First-principles data

bcc Mo Σ5 (310)[001] symmetrical tilt grain boundary with Ca impurity, one solute atom per 0.78 nm² / RPBE (remark: the same calculation in r2SCAN missed its lab check) / segregation energy from a substitutional site in bulk Mo (negative if bound) (most stable site) -0.98 eV